Computed values

Q: What does PBEsol give for δ′-niobium nitride [P6<sub>3</sub>/mmc] (+1.6% uniaxial strain along [1-100])?
A: The density of states within about 0.2 eV of the Fermi level is 0.300 states/eV per atom, the mean Fermi velocity is 4.219 10⁵ m/s, the energy relative to the unstrained cell is 2.485 meV/atom and the uniaxial stress, positive in tension is 5.322 GPa.

Task: estimate the PBEsol result for trigonal ZrTiN<sub>2</sub> [P-3m1].
Answer: density of states within about 0.2 eV of the Fermi level 0.423 states/eV per atom and mean Fermi velocity 3.668 10⁵ m/s

Q: What does PBEsol give for trigonal Ta<sub>2</sub>N<sub>3</sub> [P-3m1]?
A: The density of states within about 0.2 eV of the Fermi level is 0.370 states/eV per atom.

Task: estimate the PBEsol result for orthorhombic NbWO<sub>5</sub> [Amm2] (+2.4% biaxial strain in the (001) plane, other dimensions held).
Answer: density of states within about 0.2 eV of the Fermi level 0.476 states/eV per atom, energy relative to the unstrained cell 25.98 meV/atom and mean in-plane stress, positive in tension 12.80 GPa

Q: What does LDA give for orthorhombic Mo<sub>3</sub>Al [Immm] (+4.5% shear strain between [010] and [001])?
A: The density of states within about 0.2 eV of the Fermi level is 0.726 states/eV per atom, the mean Fermi velocity is 3.871 10⁵ m/s, the energy relative to the unstrained cell is 7.367 meV/atom and the shear stress is 3.497 GPa.

Task: estimate the optB88-vdW result for B2 AlRh [Pm-3m] (on the lattice of FeRh) (remark: doubtful).
Answer: density of states within about 0.2 eV of the Fermi level 0.284 states/eV per atom

Q: What does WC give for cubic LiAg<sub>2</sub> [Fd-3m]?
A: The density of states within about 0.2 eV of the Fermi level is 0.323 states/eV per atom.

Q: What does GFN1-xTB (tight binding) give for hexagonal boron phosphide [P-6m2]?
A: The density of states within about 0.2 eV of the Fermi level is 0.417 states/eV per atom, the mean Fermi velocity is 10.35 10⁵ m/s and the energy relative to the zinc blende structure is 1159 meV/atom.